Task: estimate the WC result for CoNi4 [C2/m].
Answer: magnetization M 0.84 μB/atom

Task: estimate the DFT (LDA) result for Sr2TiMnO6 [P4/mmm] (remark: not the ground state).
Answer: magnetization M 0.30 μB/atom